First-principles data

r2SCAN run on BaInF5 in P212121 finished: density = 5.78 g/cm³, energy above competing phases = 36 meV/atom, cohesive energy = 4.68 eV/atom
r2SCAN run on CoP3 (cobalt triphosphide) in Im-3 finished: density = 4.44 g/cm³, energy above competing phases = -122 meV/atom, cohesive energy = 4.23 eV/atom, states at Fermi level = 0.01 per eV per atom; vs experiment: density 4.41 g/cm³ (skutterudite, 298 K, X-ray density)
r2SCAN+rVV10 run on NaAuTe in F-43m, spin-restricted finished: density = 7.59 g/cm³, cohesive energy = 2.90 eV/atom, states at Fermi level = 0.007 per eV per atom
r2SCAN+rVV10 run on stannite-type CuZn2GaS4 finished: density = 4.31 g/cm³, energy above competing phases = 3 meV/atom, cohesive energy = 3.68 eV/atom
r2SCAN run on Th3NiSi2 in Pnma finished: density = 9.57 g/cm³, energy above competing phases = 22 meV/atom, cohesive energy = 5.97 eV/atom, states at Fermi level = 0.69 per eV per atom
r2SCAN+rVV10 run on PdB26N27 in P1 finished: density = 2.61 g/cm³, energy above competing phases = 101 meV/atom, cohesive energy = 6.77 eV/atom
r2SCAN run on Nd2PtO4 in Cmce finished: density = 8.89 g/cm³, energy above competing phases = 17 meV/atom
r2SCAN run on Li2Pd5Te in I4/mmm finished: density = 9.28 g/cm³, energy above competing phases = 23 meV/atom, cohesive energy = 3.69 eV/atom, states at Fermi level = 0.28 per eV per atom
r2SCAN run on BaAg4Ga2 in I4/mmm finished: density = 8.09 g/cm³, energy above competing phases = 138 meV/atom, cohesive energy = 2.86 eV/atom, states at Fermi level = 0.41 per eV per atom
PBEsol run on ScTi2Pb in Cmcm finished: density = 7.07 g/cm³, energy above competing phases = -21 meV/atom, states at Fermi level = 0.67 per eV per atom
r2SCAN+rVV10 run on ScZrN2 in P4/mmm finished: density = 5.86 g/cm³, energy above competing phases = -7 meV/atom, cohesive energy = 7.13 eV/atom, states at Fermi level = 0.21 per eV per atom
r2SCAN+rVV10 run on As2Se5 (diarsenic pentaselenide) in Fdd2 finished: density = 4.22 g/cm³, energy above competing phases = 56 meV/atom, cohesive energy = 2.85 eV/atom; vs experiment: As2Se5 (amorphous, glass): density 4.53 g/cm³
r2SCAN run on TaW5 in Cmmm finished: density = 18.81 g/cm³, energy above competing phases = -6 meV/atom, cohesive energy = 8.04 eV/atom, states at Fermi level = 0.34 per eV per atom
r2SCAN run on Cr2VTe4 in C2/m finished: density = 6.30 g/cm³, energy above competing phases = 2 meV/atom, cohesive energy = 3.47 eV/atom, states at Fermi level = 0.33 per eV per atom
r2SCANh run on PbTi15O32 in P-4m2 finished: density = 4.29 g/cm³
r2SCAN run on PrPt4B in P6/mmm finished: density = 15.55 g/cm³, energy above competing phases = 3 meV/atom, states at Fermi level = 0.28 per eV per atom